Zn2SnO4 (space group C2/m) by r2SCAN meta-GGA -> mean Zn-site bond distance (CN = 4) 1.974 Å
ZnC2N2S2 (space group C2/c) by r2SCAN meta-GGA -> mean Zn-site bond distance (CN = 4) 2.253 Å
Cd3Zn3S2Te4 (space group Pm) by r2SCAN meta-GGA -> mean Zn-site bond distance (CN = 4) 2.568 Å
Mg2Zn5S5Se2 (space group Cm) by r2SCAN meta-GGA -> mean Zn-site bond distance (CN = 4) 2.383 Å
CsH3Zn2S2O10 (space group C2/m) by DFT (PBEsol) -> mean Zn-site bond distance (CN = 4) 2.057 Å
Ag2ZnSnSe3Te (space group Cm) by DFT (PBEsol) -> mean Zn-site bond distance (CN = 4) 2.518 Å
Cu2ZnIn2Se5 (space group Cm) by r2SCAN meta-GGA -> mean Zn-site bond distance (CN = 4) 2.474 Å